r2SCAN meta-GGA predicts that VCoGe2 in P4/nmm (under biaxial strain of -1% in the (001) plane) has a strain along the (001) plane normal of 0.802 %. r2SCAN meta-GGA gives IrCuZnGa in I-4m2 (under biaxial strain of +1.2% in the (001) plane) a strain along the (001) plane normal of -1.718 %. r2SCAN meta-GGA gives ditantalum boride in I4/mcm (under biaxial strain of +4.5% in the (001) plane) a strain along the (001) plane normal of -2.655 %. r2SCAN meta-GGA predicts that RuRh8 in I4/mmm (under biaxial strain of -1% in the (001) plane) has a strain along the (001) plane normal of 0.878 %. r2SCAN meta-GGA predicts that Zr4TiMg5 in P4/mmm (under biaxial strain of +1% in the (001) plane) has a strain along the (001) plane normal of -1.428 %. r2SCAN meta-GGA gives Co4PtAl5 in P4/mmm (under biaxial strain of +0.8% in the (001) plane) a strain along the (001) plane normal of -0.823 %. r2SCAN meta-GGA gives ZrCo2Ge3 in I4/mmm (under biaxial strain of -2% in the (001) plane) a strain along the (001) plane normal of 1.610 %.